Simulation summary

the RPA on the volume (on PBEsol's orbitals) predicts that Na$_{3}$MgNbO$_{5}$ (P-1) has a RPA equilibrium volume of 11.42 Å3/atom.
the RPA on the volume (on PBEsol's orbitals) gives sulvanite-type Cu$_{3}$NbSe$_{4}$ a RPA equilibrium volume of 22.48 Å3/atom.